Calculated properties

| Crystal | Space group | System | Theory | Remark | Formation enthalpy [eV] |
|---|---|---|---|---|---|
| titanium platinum sulfide (TiPt$_{4}$S$_{10}$) | P-3m1, trigonal | $\mathrm{V_{S}}^{0}$ center (site 4 of 5), 45-atom cell, from the pure elements | rVV10 | - | 1.83 |
| Ni3InSn2 | P6/mmm | neutral Sn vacancy, 36-atom cell, from the pure elements | DFT (PBEsol) | - | 2.31 |
| ordered ScSe$_{0.25}$S$_{0.75}$ | Cmmm, orthorhombic | $\mathrm{V_{Se}}^{0}$ center, 32-atom cell, from the pure elements | DFT (PBEsol) | - | 3.38 |
| MgAcReO6 | P312 | neutral Re interstitial, 27-atom cell, from the pure elements | PET-OMat-S (machine-learned potential) | - | 2.27 |
| scandium lead zirconium oxide (Sc$_{2}$PbZrO$_{6}$) | R3, rhombohedral | $\mathrm{V_{Sc}}^{0}$ center (site 2 of 2), 70-atom cell, from the pure elements | DFT (PBEsol) | - | 10.08 |
| scandium silicide (Sc$_{4}$Si$_{3}$) | I-43d, cubic | $\mathrm{V_{Si}}^{0}$ center, 28-atom cell, Si-rich | rev-vdW-DF2 | doubtful: it includes the strain energy of another functional's geometry | 2.65 |
| Ti$_{2}$MnFeRh$_{2}$Al$_{2}$ | P-4m2, tetragonal | $\mathrm{Mn_{Rh}}^{0}$ center (site 1 of 2), 32-atom cell, from the pure elements | MACE-MPA-0 (machine-learned potential) | - | 1.11 |
| Pb$_{5}$ZnS$_{5}$Te | P1, triclinic | $\mathrm{H_{i}}^{0}$ center, 24-atom cell, from the pure elements | HSE06 hybrid DFT | doubtful: it includes the strain energy of another functional's geometry | 1.03 |
| zirconium tantalum silicide (ZrTaSi) | P4/nmm, tetragonal | $\mathrm{B_{i}}^{0}$ center, 24-atom cell, from the pure elements | PET-OMat-S (machine-learned potential) | - | 0.87 |
| magnesium rhodium nickel boride (Mg$_{2}$Rh$_{5}$NiB$_{2}$) | P4/mbm, tetragonal | $\mathrm{Mg_{Ni}}^{0}$ center, 40-atom cell, from the pure elements | DFT (PBEsol) | - | -1.21 |
| ordered In$_{1.5}$Al$_{0.5}$NP | P3m1, trigonal | $\mathrm{V_{P}}^{0}$ center (next to 3 Al and 1 In), 32-atom cell, from the pure elements | MS-B86bl | doubtful: it includes the strain energy of another functional's geometry | 3.33 |
| titanium copper silicide (Ti$_{3}$Cu$_{4}$Si$_{2}$) | P-62m, hexagonal | $\mathrm{Ti_{Cu}}^{0}$ center (12-fold site), 27-atom cell, from the pure elements | DFT-LDA | doubtful: it includes the strain energy of another functional's geometry | 0.40 |